Within RPBE//rev-vdW-DF2, the reaction OH* → H* + O* on Mo/Si-terminated tetragonal MoSi2(110) is found to have a forward activation barrier from the adsorbed reactant of 0.79 eV. the decomposition of surface-bound CH$_{3}$CH$_{2}$O to surface-bound CH$_{3}$CHO and hydrogen adatom on Ir(111) was studied in RPBE//rev-vdW-DF2, where its forward activation barrier from the adsorbed reactant equals 0.09 eV. the reaction C2H2* → 2 CH* on Rh(111) precovered with 6.0 CO per nm² (1.01 nm² cell) was studied in optB88-vdW//rev-vdW-DF2 (remark: the same calculation in rev-vdW-DF2 missed its lab check on clean surfaces' barriers), where its forward activation barrier from the adsorbed reactant equals 0.75 eV and its E$_{TS}$ − E(separately adsorbed products) equals 1.06 eV. the reaction CH3C(CH2)C(CH3)CH2O* → dmbd* + O* on Ru(10-15) (dmbd: 2,3-dimethylbutadiene) was studied in optB88-vdW//rev-vdW-DF2 (remark: the same calculation in rev-vdW-DF2 missed its lab check), where its forward activation barrier from the adsorbed reactant equals 0.74 eV. the elementary step *Ti(NH$_{3}$)Br$_{4}$ → *Ti(HBr)(NH$_{2}$)Br$_{3}$ on the N/Ti-terminated (100) surface of TiN was studied in optB88-vdW//rev-vdW-DF2 (remark: the same calculation in rev-vdW-DF2 missed its lab check; further bonds break past the saddle), where its forward activation barrier from the adsorbed reactant equals 1.49 eV. Mo–CH$_{3}$C(CH$_{2}$)(CH$_{3}$)N bond cleavage in adsorbed Mo(CH$_{3}$C(CH$_{2}$)(CH$_{3}$)N) on Mo(321), with both fragments staying adsorbed was studied in optB88-vdW//rev-vdW-DF2 (remark: the same calculation in rev-vdW-DF2 missed its lab check; an earlier saddle may be higher), where its forward activation barrier from the adsorbed reactant equals 0.69 eV. Within RPBE//rev-vdW-DF2, the N(CH$_{3}$)$_{2}$* → CH$_{3}$N* + CH$_{3}$* reaction on aluminum-terminated γ-TiAl(110) is found to have a forward activation barrier from the adsorbed reactant of 1.95 eV. Within RPBE//rev-vdW-DF2, the W(C$_{2}$H$_{5}$)F$_{3}$* fragmentation step giving WF$_{3}$* + C$_{2}$H$_{5}$* on an W(110) slab is found to have a forward activation barrier from the adsorbed reactant of 0.61 eV. the elementary step HCO* + * → CH* + O* on TaSi$_{2}$(10-12) with Si termination was studied in rev-vdW-DF2 (remark: this method missed its lab check), where its forward activation barrier from the adsorbed reactant equals 0.26 eV. Within r²SCAN+rVV10//rev-vdW-DF2, the reaction Al(C2H5)I2* → AlI2* + C2H5* on Al-terminated θ-CuAl2(001) (remark: the same calculation in rev-vdW-DF2 missed its lab check) is found to have a forward activation barrier from the adsorbed reactant of 0.54 eV and a TS energy vs. gas-phase reactant of -1.42 eV. Within optB88-vdW//rev-vdW-DF2, the CCHCCHCO* fragmentation step giving CHCCHC* + CO* on an Co(0001) slab (remark: the same calculation in rev-vdW-DF2 missed its lab check) is found to have a forward activation barrier from the adsorbed reactant of 0.60 eV. the reaction SiClCH3* → CH3* + SiCl* on Ni-terminated δ-Ni2Si(100) (axes b < a < c) was studied in RPBE//rev-vdW-DF2, where its forward activation barrier from the adsorbed reactant equals 0.77 eV. bond cleavage in CH$_{3}$C(CH$_{2}$)$_{2}$NH$_{2}$* yielding CH$_{3}$C(CH)(CH$_{2}$)NH$_{2}$* and H* on the Mo/N-terminated (001) facet of β-phase Mo$_{2}$N was studied in optB88-vdW//rev-vdW-DF2 (remark: the same calculation in rev-vdW-DF2 missed its lab check), where its forward activation barrier from the adsorbed reactant equals 0.66 eV. Within optB88-vdW//rev-vdW-DF2, the reaction HI* → H* + I* on Si-terminated TiSi(210) (axes b < c < a) (remark: the same calculation in rev-vdW-DF2 missed its lab check; the saddle is mainly another motion than the bond's breaking) is found to have a forward activation barrier from the adsorbed reactant of 0.14 eV and a TS energy vs. gas-phase reactant of -0.55 eV. Within optB88-vdW//rev-vdW-DF2, the elementary step MoO(OH)Cl$_{2}$* + * → MoO$_{2}$Cl$_{2}$* + H* on Mo$_{3}$Si(110) with Si termination (remark: the same calculation in rev-vdW-DF2 missed its lab check) is found to have a forward activation barrier from the adsorbed reactant of 1.08 eV. Within rev-vdW-DF2, *CH$_{2}$CCCCH$_{2}$ → *CH$_{2}$CCCCH + *H on the Co/Si-terminated CoSi$_{2}$(110) facet (remark: this method missed its lab check) is found to have a forward activation barrier from the adsorbed reactant of 0.60 eV and a TS energy vs. gas-phase reactant of -2.70 eV.